Computed values

- vitreous Ta3N5, one N2 molecule, most stable location in one simulation box, center-to-nearest-atom distance in undisturbed glass: 2.44 Å, shortest contact: N···Ta 2.23 Å: PBE0-D3(BJ) on r²SCAN+rVV10 geometries (remark: not checked against measurements; a learned potential made the glass; bonds of the glass change; for the intact gas, which may also react with the glass) solution energy (relative to the free gas, negative if bound) 1.76 eV
- clean (01-12)-oriented α-Fe2O3 slab, reaction Fe* + 3 CH3OH(g) → Fe vacancy holding 3 H + Fe(OCH3)3(g) at a top Fe atom (originally bonded to 5 O), simulation cell with a 1.35 nm² cross-section parallel to the surface: ωB97M-V//r²SCAN+rVV10 (remark: r2SCAN+rVV10 missed its lab check on which materials etch) overall reaction energy per atom removed 0.38 eV
- aqueous [Rh(CH3N5)(OH)(H2O)4]²⁺, octahedral, singlet, ligand bound by 1 ring N, protonated at ring N; ligand, in any protonation state: 5-aminotetrazolate: B3LYP-D4/C-PCM with no outer waters bond distance from Rh to the endocyclic N atom of the ligand 2.003 Å, Rh–O(hydroxo) bond length 1.980 Å, distance from Rh to the nearest coordinated water oxygen 2.052 Å, greatest rhodium–oxygen bond length to an aqua ligand 2.121 Å
- zinc-blende gallium arsenide [F-43m], complex of a substitutional O impurity at the As site and H at an interstitial site, total magnetic moment 1 μB for q = +1 and 0 μB for q = 0, metastable configuration at q = 0: r²SCAN (remark: one charge is never the lowest (negative U); it has rearranged away from the named sites; such energies were too low in their lab check) Eem^vert (e⁻ capture, initial q = +1) 0.14 eV, vertical valence-band-to-defect transition energy, initial charge +1 0.81 eV
- freestanding (110)-oriented rutile TiO2 (P42/mnm) film 6 cation layers thick, unpassivated slab, 2×1 in-plane supercell, 1 Hf in place of Ti per 38 Å², dopants in the second cation plane: one-shot HSE06 on r²SCAN+rVV10 orbitals and geometries (remark: not checked against measurements; one-shot gaps come out too wide in this compound; the k-mesh can miss a band edge) electron affinity χ on the dopant side 4.63 eV, depth of the conduction band minimum below the vacuum level of the far face 4.35 eV, theoretical bandgap energy (counting any surface states) 4.0 eV
- alpha-alumina, complex of a substitutional Mg impurity at the Al site and a substitutional Mg impurity at the Al site, charge -1, spin 1/2, about C1 symmetry, nucleus: Al with 6 O at 1.83 to 1.95 Å, 1.95 Å from the atom with the most spin: PBEsol on HSE06 geometries e²qQ/h of ²⁷Al 2.65 MHz, Voronoi atomic spin population ρ -0.003 electrons
- elementary step Si2H6* → SiH3SiH2* + H* on F-covered Ir(211) with 12.8 preadsorbed F atoms per nm², 1.09 nm² of surface per periodic cell: r²SCAN+rVV10//rev-vdW-DF2 (remark: the same calculation in rev-vdW-DF2 missed its lab check on clean surfaces' barriers; the layer rearranges into a higher form than its reference, and a lower one may exist; a pose with a barely broken bond is lower; an adsorbed state may be short-lived; it may split as it lands; the barrier may be too low, as DFT didn't follow the whole path; an earlier saddle may be higher) forward activation barrier from the adsorbed reactant 0.21 eV
- the transition state of the gas-phase ligand exchange RhCl3 + GeH4 → RhHCl2 + GeH3Cl, triplet path: ωB97X-D3(BJ) absolute frequency of the imaginary mode 115 cm-1, r(Rh–Ge) for the extra bond linking the two reactants 2.64 Å, order of the additional rhodium-germanium bond between the two reacting species from Mayer analysis 0.40, Hirshfeld partial charge summed over the first reactant's atoms -0.22 e, integrated spin density on the atoms of reactant 1 2.03
- amorphous In-Ga-Zn-O (In:Ga:Zn = 4:1:1), O atom (bonded to 2 In, 1 Ga and 1 Zn at 1.84 to 2.30 Å), undefected host, quenched structure no. 6: r²SCAN with semicore states (remark: such values missed their lab check; a learned potential made the glass) ¹⁷O C_Q -2.82 MHz
- bare (101) surface of anatase TiO2, C atom (bonded to H and 2 C; one of 4 alike) of intact adsorbed benzotriazole, coverage = 0.86/nm2: HSE06 ΔSCF on r²SCAN+rVV10 geometries (remark: not checked against measurements) core-level C 1s binding-energy shift (relative to C bonded to H and 2 C in gaseous benzotriazole, a mean over 4 such atoms) -0.10 eV
- SiHCl2 adsorbed on the Si-terminated Mo3Si(110) surface precovered with 8.9 Si atoms/nm², 1.35 nm² of surface per periodic cell: optB88-vdW//rev-vdW-DF2 (remark: the same calculation in rev-vdW-DF2 missed its lab check on clean surfaces) E_f [HCl(g)/SiH4(g)/H2(g) reference] -2.57 eV, adsorption energy penalty vs. the clean surface (positive = weaker binding) 0.27 eV
- interstitial N at the coincidence interface of C54 TiSi2(001) with N-terminated wurtzite AlN(000-1), one solute in every 0.79 nm², 4:9 surface cells coincident, 0.1° twist, AlN lattice strained by 2.5% and 1.9%, axes ordered from a (shortest) to c (longest): r²SCAN (remark: not checked against measurements; an idealized interface, with no sites tried inside the AlN; on the faces it's nearly two separate defects; the fracture surfaces are metastable; may depend strongly on the coverage; the conductor would break within itself first; includes a transfer of charge that parted faces wouldn't have) free-surface segregation energy from an interstitial site in bulk TiSi2 (negative if bound), solute on the AlN fracture surface -0.90 eV
- α-cristobalite SiO2(101) with a single-silanol surface concentration of 4.9 × 10¹⁴ cm⁻², reaction O-SiH(OH)2* + H2O → O-Si(OH)3* + H2 (co-reactant's ligand exchange; following O-H* + SiH(NMe2)3 → O-SiH(NMe2)2* + HNMe2 and then O-SiH(NMe2)2* + H2O → O-SiH(NMe2)(OH)* + HNMe2 and then O-SiH(NMe2)(OH)* + H2O → O-SiH(OH)2* + HNMe2; the grafted Si is bonded to one O of the surface), calculated in a cell of 1.63 square nanometers: r²SCAN+rVV10 (remark: charges from the smooth valence density) Bader charge on the reacting Si atom in the transition state 3.19 e
- wurtzite-phase CdS (P6_3mc) with an Al concentration of 5.5×10²⁰ cm⁻³ (2.78% of the Cd sites), periodically repeated neutral impurity, at the pure host's r2SCAN+rVV10 lattice constants, SOC not included: r²SCAN (remark: not checked against measurements) penetration of the Fermi level into the conduction band of the impurity-free host with as many electrons in a uniform positive background 0.950 eV
- InP (indium phosphide) [F-43m], ordered substitutional alloy with Sb occupying 1/8 of the P sites, In8P7Sb (F-43m), uncharged cell, pure shear stress on (111) along [11-2], other stresses zero: r²SCAN true (Cauchy) shear stress when sheared by 1.4% 0.34 GPa, true (Cauchy) shear stress when sheared by 3.5% 0.83 GPa, true (Cauchy) shear stress when sheared by 7% 1.56 GPa, true (Cauchy) shear stress when sheared by 10.5% 2.18 GPa, true (Cauchy) shear stress when sheared by 14% 2.71 GPa, true (Cauchy) shear stress when sheared by 17.5% 3.13 GPa
- the reaction Sc(Me-amd)2* → Sc(Me-amd)* + Me-amd* on Sc/Si-terminated ScSi(010) (axes c < a < b), Me-amd: N,N'-dimethylacetamidinate: harmonic transition-state theory on r²SCAN+rVV10//rev-vdW-DF2 (remark: the same calculation in rev-vdW-DF2 missed its lab check on barriers; the saddle has no imaginary mode on a rigid slab; the barrier may be too low, as DFT didn't follow the whole path; the saddle is mainly another motion than the bond's breaking) log10 of the forward rate constant in s⁻¹ at 200 °C -17.5, log10 of the forward rate constant in s⁻¹ at 300 °C -12.3, log10 of the forward rate constant in s⁻¹ at 400 °C -8.6, log10 kb (s⁻¹ per site, unit coverages) at 300 °C -2.7
- rhombohedral perovskite lanthanum aluminate, substitutional Co impurity at the Al site, total magnetic moment 0 μB for q = 0 and 1 μB for q = -1, metastable configuration at q = -1: HSE (remark: a lower electronic state was found) configuration-coordinate difference ΔQ between the q = 0 and q = -1 equilibrium geometries 1.92 amu^½ Å, largest atomic displacement between the 0 and -1 charge states 0.14 Å
- two-step nickel thermal ALD on a Ni(111) substrate with a NiCl2–AlH3(N(CH3)3) pulse sequence, doses: 10 Pa for 2 s then 100 Pa for 10 s, with 5 s purges: a mean-field microkinetic model on RPBE//rev-vdW-DF2 (worse than guessing on published processes) (remark: this model missed its lab check; growth may be false or begin too cold, as the functionals may put it too far downhill; some by-products' volatility is assumed; growth, off the film's composition, with solid NiAl favoured; the co-reactant alone keeps depositing its own metal; the outcome rests on a by-product's vapour pressure, which is very unsure) net GPC (Ni, 100 °C) 11 atoms/nm²
- amorphous oxide of Ga and Zn in the atomic ratio 1:5, O atom (bonded to 1 Ga and 2 Zn; to 1 Ga and 3 Zn without the defect; 3.06 Å from the defect) at an O vacancy with one H 2.8 Å away (charge -1; as H on metal; the missing O was bonded to 1 Ga and 2 Zn; the metals nearest to the vacant site are Zn at 1.5 Å, Ga at 1.6 Å, Zn at 1.9 Å, Zn at 3.2 Å and Zn at 3.5 Å): HSE06 on r²SCAN geometries (remark: such values missed their lab check; a learned potential made the glass; metals trap two of the electrons, and in HSE06 such forms are almost never as stable as charge +1) ¹⁷O C_Q 5.31 MHz
- 3C-silicon carbide [F-43m], substitutional Ag impurity at the Si site, total magnetic moment 2 μB for q = +1 and 3 μB for q = 0: HSE (remark: such values missed their lab check) lattice relaxation energy in charge state +1, starting from the relaxed structure of charge state 0 0.19 eV, Huang–Rhys factor S for relaxation in charge state +1 from the geometry of charge state 0 2.8, ħΩ (charge +1, +1/0 configuration coordinate) 54 meV, lattice relaxation energy in charge state 0, starting from the relaxed structure of charge state +1 0.20 eV, Huang–Rhys factor S for relaxation in charge state 0 from the geometry of charge state +1 2.8, ħΩ (charge 0, +1/0 configuration coordinate) 57 meV
- hydroxylated hexagonal La2O3(0001) with a surface OH concentration of 10.0 × 10¹⁴ cm⁻², C atom (bonded to H and 2 O, and to O of the surface) of intact adsorbed HCOOH, coverage = 0.83/nm2: PBEsol ΔSCF on r²SCAN+rVV10 geometries (remark: not checked against measurements; one of several forms of this termination; the surface is metastable, as it has a lower form; at best metastable, as a reacted form is lower; a bond of the surface opens; a little less sure, as it converged slowly) C 1s CLS (ref. C bonded to H and 2 O in HCOOH gas) -3.05 eV
- HfS2 (P-3m1) with 4.17% of the Hf sites occupied by V (6.2×10²⁰ cm⁻³), periodically doped bulk layered solid, neutral dopants, cell held at the pristine r2SCAN+rVV10 size and shape, no spin-orbit interaction: TASK on r²SCAN+rVV10 geometries (remark: not checked against measurements) theoretical mean energy of the minority-spin in-gap impurity band above the valence band maximum 1.81 eV, theoretical onset of the impurity band in the gap (minority spin, VBM set to zero) 1.71 eV, theoretical energy from the top of the valence band to the top of the minority-spin impurity band within the bandgap 1.84 eV, filling fraction of the minority-spin dopant-induced band in the bandgap 0.0 %, projection of the spin-down (minority) in-gap impurity band onto the V atom 69 %, fraction of the minority-spin in-gap impurity band localized on the nearest neighbors of V 7 %
- polar orthorhombic (Pca21) ZrO2 with Ti on 12.5% of the cation sites, clamped to the polar phase's (111) plane at +2% biaxial strain, in its own lowest orientation, one quasi-random Zr28Ti4O64 cell: r²SCAN (remark: not checked against measurements; the best-oriented polar phase is strongly distorted) shortest pseudocubic lattice parameter 5.063 Å, intermediate edge length of the pseudocubic cell 5.095 Å, longest edge of the pseudocubic cell 5.365 Å
- a single Mg adatom on bare wurtzite ZnO(10-10): r²SCAN+rVV10 (remark: this method missed its lab check on metal adatoms; one such structure, met by chance) adsorption energy from the free atom, once it has entered or rearranged the surface -3.660 eV
- monoclinic gallium oxide, substitutional Au impurity at the Ga site, charge -1, spin 1/2, on the Ga site with 6 O at a mean 2.00 Å, about C1 symmetry, nucleus: Au with 5 O at 2.09 to 2.42 Å, part of the defect and with the most spin: PBEsol on HSE06 geometries Voronoi atomic spin population ρ 0.516 electrons
- a-Si2N2O with coverages of 1.7 nm⁻² for NH2, 3.4 nm⁻² for OH and 3.4 nm⁻² for NH, etch step (*O)Si(OH)3 + H2O(g) + H2O(g) → *OH + H2O(g) + Si(OH)4(g) (H2O breaking the last Si-O back bond, with a second H2O as the proton's relay; once the site has reacted with 2 H2O), reaction site: Si, initial bonds to O: 1.62, 1.63, 1.63 and 1.68 Å, bond broken: 1.68 Å, cell area: 1.18 nm²: r²SCAN+rVV10 (remark: not checked against measurements; its edge-sharing tetrahedra may be unusually reactive; one patch of a glass that a learned potential made; one site of one small amorphous model; the surface is metastable, as it has a lower form) energy of the separated products relative to the separated reactants -0.94 eV, reaction energy before product desorption (relative to isolated reactants) -2.32 eV, desorption energy E_des of both gas-phase products 1.39 eV
- BAs (F-43m) with Te replacing 1.56% of the As atoms (5.7×10²⁰ cm⁻³), periodic neutral impurities, r2SCAN lattice of the undoped host, spin-orbit coupling neglected: HSE06 on r²SCAN geometries (remark: not checked against measurements) zone-folding-corrected Fermi velocity ratio vF(doped)/vF(undoped band) 1, unfolded spectral weight at the Fermi wave vector kF 96 %, Te contribution to the band at the Fermi level 4.6 %, host band weight on the substitution site before doping (at the Fermi surface) 0.9 %
- low-density a-InGaZnO4 model with ρ = 5.53 g·cm⁻³, O atom (bonded to 1 In, 1 Ga and 1 Zn; 3.48 Å from the defect) at two interstitial H from a split H2 (charge 0; as one H on metal and a hydroxyl; the metals nearest to either H are Zn at 1.7 Å, Zn at 1.7 Å, Zn at 2.3 Å, Ga at 2.4 Å and Ga at 2.6 Å): HSE06 on r²SCAN geometries (remark: such values missed their lab check; a learned potential made the glass) ¹⁷O C_Q 5.80 MHz
- baddeleyite-type hafnium oxide, complex of a substitutional Sr impurity at the Hf site and Li at an interstitial site, charge 0, spin 1/2, about C1 symmetry, nucleus: Hf with 7 O at 1.96 to 2.26 Å, 2.26 Å from the atom with the most spin: HSE (remark: this charge is never the stable one; the isotropic part lacks core polarization) ¹⁷⁷Hf Fermi contact hyperfine interaction -19.6 MHz, ¹⁷⁷Hf anisotropic hyperfine parameter b (A∥ = a + 2b) -0.88 MHz
- H-passivated Ge(111) slab, one H per top Ge atom, with 4.8 H per square nanometre adsorbed on it, removal of one surface atom as GeH3(g), simulation cell with a 1.25 nm² cross-section parallel to the surface: HSE06//r²SCAN+rVV10 (remark: not checked against measurements; a rebuilt layer, which a real surface needn't reach; an upper bound) minimum removal energy over the sites sampled, any ligands coming from the surface 3.04 eV
- addition channel of the gas-phase MoOCl3 + N2H4 reaction leading to Mo(NH2NH)(OH)Cl3: PBE0-D3(BJ)//ωB97X-D3(BJ) (remark: not checked against measurements) enthalpy change of the reaction at 298 K -54.9 kJ/mol
- planar-constrained hexagonal h-GaN with 8.33% of the cations replaced by Zn and 8.33% by Si, in-plane cell vectors of the wurtzite phase's (0001) plane scaled by 0% biaxial strain, one special quasi-random Ga40Zn4Si4N48 cell: r²SCAN (remark: not checked against measurements) a-axis lattice constant 3.169 Å, c-axis length 5.055 Å